Computed values

r2SCAN+U run on Fe5O7 (Cm) finished: net magnetic moment μ = 0.33 Bohr magnetons per atom
r2SCAN+rVV10 run on AuIrSe4 (P2/m) finished: net magnetic moment μ = 0.00 Bohr magnetons per atom
DFT (r2SCAN) run on In2Mg3S6 (C2) finished: net magnetic moment μ = 0.00 Bohr magnetons per atom
DFT (r2SCAN) run on BiGa2Sm5 (I4/mcm) (remark: 4f moments left out) finished: net magnetic moment μ = 0.00 Bohr magnetons per atom
r2SCANh run on Ta12Bi3YO36 (Cm) finished: net magnetic moment μ = 0.00 Bohr magnetons per atom
DFT (r2SCAN) run on La2NCl (R-3m) finished: net magnetic moment μ = 0.00 Bohr magnetons per atom
DFT (r2SCAN) run on Bi15PdSc16S48 (P1) (remark: the magnetic order is undecided) finished: net magnetic moment μ = 0.01 Bohr magnetons per atom
r2SCAN+rVV10 run on CeRbTe2 (R-3m) finished: net magnetic moment μ = 0.00 Bohr magnetons per atom
r2SCAN+rVV10 run on LaTaO4 (P2/c) finished: net magnetic moment μ = 0.00 Bohr magnetons per atom
DFT (r2SCAN) run on Ag2MgSr (Pmma) finished: net magnetic moment μ = 0.00 Bohr magnetons per atom
hybrid DFT (HSE06) run on Bi3SbS6 (P21/m) finished: net magnetic moment μ = 0.00 Bohr magnetons per atom
DFT (r2SCAN) run on Ta7Nb8PtC16 (P-1) finished: net magnetic moment μ = 0.00 Bohr magnetons per atom
r2SCAN+rVV10 run on La2Pd2O7 (Fd-3m) finished: net magnetic moment μ = 0.00 Bohr magnetons per atom
DFT (r2SCAN) run on CdZr2C (P63/mmc) finished: net magnetic moment μ = 0.00 Bohr magnetons per atom
hybrid DFT (HSE06) run on ordered Mg0.8Hg0.2S (I-4) finished: net magnetic moment μ = 0.00 Bohr magnetons per atom
DFT (r2SCAN) run on K2B2Se7 (C2/c) finished: net magnetic moment μ = 0.00 Bohr magnetons per atom
DFT (r2SCAN) run on InNaGe2O6 (C2/c) finished: net magnetic moment μ = 0.00 Bohr magnetons per atom
r2SCAN+rVV10 run on ScBiO4 (Cmmm) finished: net magnetic moment μ = 0.00 Bohr magnetons per atom
DFT (r2SCAN) run on Pt6MnZr (Fm-3m) finished: net magnetic moment μ = 0.00 Bohr magnetons per atom
r2SCAN+rVV10 run on RhZrLa (I4/mmm) finished: net magnetic moment μ = 0.00 Bohr magnetons per atom
r2SCAN+rVV10 run on Pd5Te8Se2 (Cm) finished: net magnetic moment μ = 0.00 Bohr magnetons per atom
DFT (r2SCAN) run on AlMgLiSe3 (Cc) finished: net magnetic moment μ = 0.00 Bohr magnetons per atom
DFT (r2SCAN) run on Ti8ScPb7O24 (P4mm) finished: net magnetic moment μ = 0.00 Bohr magnetons per atom
DFT (r2SCAN) run on BaPdGe2 (Pmmn) finished: net magnetic moment μ = 0.00 Bohr magnetons per atom
DFT (r2SCAN) run on HfSrP2 (R-3m) finished: net magnetic moment μ = 0.00 Bohr magnetons per atom
r2SCAN+rVV10 run on WNb3Se8 (P63/mmc) finished: net magnetic moment μ = 0.00 Bohr magnetons per atom
r2SCAN+U run on VMgO3 (Pnma) finished: net magnetic moment μ = 0.00 Bohr magnetons per atom
r2SCANh run on Sn8Hf7SiO32 (Fmmm) finished: net magnetic moment μ = 0.00 Bohr magnetons per atom
r2SCAN+rVV10 run on ordered Mg0.75Hg0.25S (I-42m) finished: net magnetic moment μ = 0.00 Bohr magnetons per atom
DFT (r2SCAN) run on Ga2Te3 (Imm2) finished: net magnetic moment μ = 0.00 Bohr magnetons per atom
DFT (r2SCAN) run on CaRh6GeAs3 (P-6m2) finished: net magnetic moment μ = 0.00 Bohr magnetons per atom
DFT (PBEsol) run on NbZrSb (I4/mmm) finished: net magnetic moment μ = 0.00 Bohr magnetons per atom